| formula | symmetry | system | theory | remark | result |
|---|---|---|---|---|---|
| GaAl₂BN₄ | I-4, No. 82 | (100)-oriented surface, 4.2 Å film | HSE | - | EA 3.29 eV |
| intermetallic RuIr | I4₁/amd, No. 141 | (110)-oriented surface, 8.1 Å film | DFT-LDA | - | work function φ 4.57 eV |
| Ruddlesden-Popper Ba₂ZrO₄ | - | - | DD-RSH-CAM | - | calculated widest band gap in the vicinity of the Fermi level 5.949 eV; calculated highest occupied to lowest unoccupied eigenvalue gap 5.949 eV |
| intermetallic Mg₄MnPd₅ | P4/mmm, No. 123 | - | HSE | not the ground state | spin polarization around the Fermi energy -1.00 %; maximum local spin moment 4.450 μB |
| BiSb₅Se₆Te₃ | Cm, No. 8 | - | r2SCAN+D3(BJ) | - | heat of formation -0.22 eV per atom |
| Ru3Rh | P-6m2 | Ag substituting for Ru (site 3 of 5), 2.78% Ag | SCAN+rVV10 | - | near-Fermi-level density of states (DOS, window half-width ≈ 0.4 eV) 0.897 states/eV per atom |
| TaSn₄S₇Se₃ | P3m1, No. 156 | neutral sulfur self-interstitial (Sᵢ), 45-atom cell | r2SCAN+D3(BJ) | - | maximum atomic displacement in the host lattice 1.612 Å |
| nickel zinc silicide (Ni₃ZnSi₂) | P6/mmm, No. 191 | neutral zinc vacancy (V(Zn)), 36-atom cell, from the pure elements | GGA-PBEsol | - | formation energy E_f 1.94 eV |
| ordered PdIn₀.₇₅Al₀.₂₅ | P4/mmm, No. 123 | neutral palladium-on-indium antisite defect (Pd(In)) (next to 1 Al, 5 In and 8 Pd), 32-atom cell | HSE | - | near-Fermi-level density of states (DOS, window half-width ≈ 0.4 eV) 0.282 states/eV per atom |
| silver telluride (Ag₂Te₃) | Immm, No. 71 | (010)-oriented surface, 13.0 Å film | r2SCAN+D3(BJ) | doubtful | near-Fermi-level density of states (DOS, window half-width ≈ 0.2 eV) 0.275 states/eV per atom |
| indium gallium selenide (InGaSe₃) | Cc, No. 9 | (010)-oriented surface, 6.0 Å film | HISS | - | calculated band gap 2.77 eV |
| Sc₂ZrNiAu₂Al₃ | - | slab model of the (010) surface, about 12 Å thick ({10-10} on the underlying hexagonal axes), with Hg for the outermost Au | DFT-LDA | - | near-Fermi-level density of states (DOS, window half-width ≈ 0.2 eV) 0.648 states/eV per atom |
| tetragonal Nb₄N₃ | - | chlorine on the nitrogen site (Cl(N)) (site 1 of 2), 1 in 15 | r²SCAN | - | lattice parameter a 4.454 Å; c-axis lattice parameter 8.629 Å; average bond length at the dopant site (6 nearest neighbors) 2.500 Å; volume change per atom 2.844 % |
| zinc titanium oxide (Zn₂TiO₄) | Imma, No. 74 | neutral zinc vacancy (V(Zn)) (4-fold site), 28-atom cell, from the pure elements | PET-OMat-S+D3(BJ) (machine-learned potential) | - | formation energy E_f 5.27 eV |
| Cu₂GeS₃ | Imm2, No. 44 | antimony on the sulfur site (Sb(S)) (next to 3 Cu and 1 Ge), 1 in 15 | r2SCAN+SOC | doubtful: it includes the strain energy of another functional's geometry | substitutional energy 2.06 eV |
| monoclinic LaNbO₄ | - | rhenium on the niobium site (Re(Nb)), 1 in 4 | DFT-LDA | - | M_tot per cell 2.001 μB; maximum local spin moment 1.333 μB |